DFT results

DFT-r2SCAN gives the (11-21) facet of Fe12CN2 [P312] a surface formation energy of 2.0 J m-2.
DFT-r2SCAN gives Li5CoN3 [C2/m] a volume per atom of 9 Å³ per atom.
DFT-HSE06 gives K2Ba5S2 [P-3m1] a calculated band-gap energy of 0.0 eV.
DFT-HSE06 predicts that Na2Ba3Ca5B6N12 [R-3m] has a magnetic moment per atom of 0.0 μ_B/atom.
DFT-r2SCAN gives the neutral point defect V_{Mn} in D023 MnPd3 a change in net spin moment caused by a single vacancy of 3.9 μ_B.
DFT-r2SCAN gives the (210) facet of Cs6Pb5InBr18 [P-1] a surface formation energy of 0.1 J m-2.
DFT-r2SCAN predicts that the (10-14) facet of Li3Ta8Ir8Al3Sn5 [R3m] (remark: may be polar) has a surface formation energy of 2.3 J m-2.
r²SCAN+U predicts that kotoite-type nickel orthoborate has a calculated band-gap energy of 3.7 eV.
HSE06, as a correction to r²SCAN+rVV10 predicts that the (11-1) facet of α-zinc pyrovanadate [C2/c] (remark: about 0.5 eV more on a face of like energy) has an IP (HSE06) of 8.17 eV and a HSE06 electron affinity of the most stable surface of 4.22 eV.
DFT-r2SCAN gives Bi2Zr6O15 [Pc] a volume per atom of 13 Å³ per atom.
DFT-HSE06 predicts that MnV2Se3 [P-6m2] has a calculated band-gap energy of 2.2 eV.
DFT-r2SCAN gives the (110) facet of TiNb15Co16Ge12Si4 [I-43m] (spin polarisation off) a surface formation energy of 2.6 J m-2.